Calculated properties

When silver in an interstitial position in quartz (SiO<sub>2</sub>) (P3<sub>2</sub>21) (charge +2, spin 1/2, about C2 symmetry, nucleus: Ag with 6 O at 2.06 to 2.50 Å, part of the defect and with the most spin) is calculated with r²SCAN on HSE06 geometries, the site spin magnetisation (Voronoi-cell integration) is 0.473 electrons. When the carbon–cobalt complex (C<sub>Si</sub>–Co<sub>i</sub>) in Si (charge 0, spin 1/2, about C2v symmetry, nucleus: Co with 9 Si at 2.34 to 2.66 Å, part of the defect and with the most spin) is calculated with PBEsol on HSE06 geometries, the site spin magnetisation (Voronoi-cell integration) is 0.705 electrons.